Calculated properties

monoclinic N6PuSm2Sr3 (space group C2/m) by DFT (r2SCAN) -> electron effective mass m* 5.50 mₑ
Cs2GeOS2 (space group C2/m) by r2SCAN+rVV10 -> electron effective mass m* 0.47 mₑ
triclinic F2Np3O8 (space group P-1) by r2SCAN+rVV10 -> electron effective mass m* 9.90 mₑ
Ca2RuH6 (space group Fm-3m) by DFT (r2SCAN) -> electron effective mass m* 0.72 mₑ